DFT results

Calculations on lead substituting for indium in orthorhombic InGaSe2 [Pmn2_1] (25% Pb substitution) with PBEsol yield a length of lattice vector a of 3.997 Å, a b of 4.287 Å, a lattice parameter c of 10.95 Å, an average distance from the dopant site to its 4 nearest neighbors of 2.878 Å and a relative change in volume per atom of -0.755 %.
With PBE, we obtain for rhombohedral InAl3O6 [R3] a length of lattice vector a of 5.004 Å and a lattice parameter c of 13.46 Å.
With PBEsol, we obtain for tungsten substituting for vanadium (site 3 of 5) in monoclinic GaVC2 [Cm] (20% W substitution) a length of lattice vector a of 26.03 Å, a b of 3.300 Å, a lattice parameter c of 5.604 Å, an average distance from the dopant site to its 4 nearest neighbors of 1.975 Å and a relative change in volume per atom of 1.623 %.
Calculations on TiSiC2 [P63mc] with PBEsol yield a length of lattice vector a of 3.226 Å, a lattice parameter c of 10.29 Å, a ρ of 3.580 g cm⁻³, an average nearest-neighbor distance of 1.916 Å and a shortest interatomic distance of 1.880 Å.